Calculated properties

Task: estimate the r²SCAN+U result for alpha-MnMoO4-type CrVO4 in C2/m.
Answer: stiffness matrix element C46 6.8 GPa